DFT results

| Crystal | Space group | System | Method | Result |
|---|---|---|---|---|
| Pd$_{7}$Pt | Cmmm | under uniaxial strain of +1.5% in the [001] direction | DFT (r2SCAN) | density of states within about 0.2 eV of the Fermi level 2.022 states/eV per atom; energy relative to the unstrained cell 0.740 meV/atom; uniaxial stress, positive in tension 1.273 GPa |
| BiSb3S3Te3 | Imm2 | at 4 GPa | TM | calculated band gap 0.00 eV |